Computed values

Formula, Symmetry, Case, Functional, Calculated band gap [eV]
Tl₂ZrBr₆, -, "(001)-cut slab, about 12 Å thick (on the ordered crystal's own axes)", TM, 2.60
PuRu₂Si₂, I4/mmm, -, DFT-LDA, 0.00
FrTlCl3, -, "(110) film, about 8 Å thick, with I for the outermost Cl", r²SCAN, 0.78
SrCu2Se2, P-3m1, -, HSE, 1.66